Computed values

crystal & system & theory & remark & E$_{th}$ (thermochemical, 0 K) [eV] \\
\hline
the gas-phase ion-pair formation e⁻ + Mo(NCMe) → Mo⁻ + MeCN⁺ + e⁻ & NCMe: acetonitrile & ωB97M-V//ωB97X-D3(BJ) & not checked against measurements & 11.83 \\
formation of the CoF$_{2}$⁺/Cl⁻ ion pair in electron collisions with free CoF$_{2}$Cl molecules & - & ωB97M-V//ωB97X-D3(BJ) & not checked against measurements & 9.54 \\
electron-induced cleavage of a free OAc molecule into neutral CO$_{2}$, the CH$_{3}$⁺ fragment ion and 2 outgoing electrons & parent molecule: the neutral radical of the acetato ligand & CCSD(T)//ωB97X-D3(BJ) & not checked against measurements & 9.13 \\
gas-phase dissociative ionization e⁻ + SnMe3(NCO) → SnMe3⁺ + NCO + 2 e⁻ & - & r2SCAN-D4//ωB97X-D3(BJ) & not checked against measurements & 10.42 \\